DFT results

Q: What does r2SCAN+U give for MgNiFe₄O₈ (#160)?
A: The site moments (Ni) is 1.67 μB.

Task: estimate the r2SCAN+rVV10 result for Rb₂TaNiSe₄ (#70).
Answer: volume 29.8 Å³/atom

Task: estimate the DFT (r2SCAN) result for CuAsSe₂ (#33).
Answer: hole mass (along a) 0.72 m_e, hole mass (along b) 1.2 m_e and hole mass (along c) 1.2 m_e

Task: estimate the DFT (r2SCAN) result for Ti₂RhAu (#123).
Answer: states at the Fermi level per eV per atom of its element (Ti 3d) 1.11, states at the Fermi level per eV per atom of its element (Rh 4d) 0.24 and states at the Fermi level per eV per atom of its element (Au 5d) 0.12